rock salt NaF (space group Fm$\bar{3}$m), element: Na, temperature: 800, vacancies: 2 by PET-MAD, by classical dynamics -> Na diffusion activation energy E$_a$ (2% of Na sites vacant, MD with a universal MLIP) 0.67 eV